Simulation summary

We ran Boltzmann equation in PET-MAD, on a structure that the potential relaxed and DFT didn't on orthorhombic Y₄O₅S₂ (space group Amm2, No. 38) (temperature: 300) and found that its relative coherence contribution to the lattice thermal conductivity at room temperature (BTE, machine-learned potential) is 4.20 %, its MLIP-BTE ratio of four-phonon to total scattering for heat-conducting modes at room temperature is 5.1 %, its MFP below which phonons contribute 50% of κ_lat at room temperature (ML potential, BTE) is 27.5 nm, its lattice contribution to the a-axis thermal conductivity at room temperature (MLFF + BTE) is 7.20 W/m·K, its bb component of the lattice thermal conductivity tensor at room temperature (BTE with MLIP force constants) is 8.73 W/m·K and its κ_L along c at room temperature (MLIP-BTE) is 3.68 W/m·K. We ran PBEsol on the (110) facet of tetragonal TiNbRu₂ (space group P4/mmm, No. 123) and found that its surface energy per unit area is 2.51 J m-2. When A15 Ti₃Sb is calculated with PBEsol, the shear elastic modulus is 30 GPa and the modulus of elasticity in tension is 83 GPa. We ran r²SCAN+rVV10, for the best-conducting or the mean polarisation on Ta3N4 (space group I4/mmm) (remark: above a zero of ε1 at 2.78 eV that is too damped to count) and found that its lowest plasmon resonance energy (max-conductivity or avg. polarization) is 17.29 eV. We ran HSE06 on orthorhombic HfOBr₂ (space group Immm, No. 71) and found that its theoretical minimum direct band gap is 3.54 eV. We ran r2SCAN on YSi8O (space group R-3m) and found that its volume is 19.3 A^3/atom. When BeB2O4 (space group P-1) is calculated with HSE06, the theoretical minimum direct band gap is 9.53 eV. When orthorhombic BOF (boron fluoride oxide) (space group Pca2₁, No. 29) is calculated with r2SCAN, the theoretical density is 2.65 g/cm3, the decomposition energy ΔE_d (compound minus competing phases) is -16 meV/atom and the cohesion energy is 6.06 eV atom⁻¹. When cubic ZnBe₃Te₄ (space group P4̄3m, No. 215) is calculated with HSE06, the volume is 23.9 A^3/atom. We ran r²SCAN+rVV10 on MgTe (space group F-43m) and found that its ΔE_f is -1.03 eV atom⁻¹. In experiments on MgTe (wurtzite, P63mc), the formation enthalpy is -209.2 kJ/mol (298 K). When orthorhombic HOF (space group P2₁2₁2₁, No. 19) is calculated with r²SCAN+rVV10, the net magnetic moment μ is 0.00 μ_B/atom. We ran linear response in r²SCAN on tetragonal Sc₄Zr₃NbN₈ (space group I4/mmm, No. 139) and found that its electron-phonon coupling parameter λ_el-ph is 0.52. When cubic Cs₂KSb (space group F4̄3m, No. 216) is calculated with r²SCAN+rVV10, the volume is 43.2 A^3/atom. When monoclinic ReOsGaAl₂Si (space group C2, No. 5) is calculated with HSEsol, the ΔE_f is -0.52 eV atom⁻¹. When triclinic NdCr₁₉O₄₈ (space group P1, No. 1) is calculated with r²SCAN+U, the volume is 14.3 A^3/atom. When In2GaGeS3 (space group P-3m1) is calculated with an independent-particle absorption spectrum (r²SCAN, shifted to HSE06's gap), the theoretical energy of the absorption threshold above the fundamental gap is 0.57 eV, the 589 nm birefringence is 0.066 and the 589 nm refractive index is 2.96.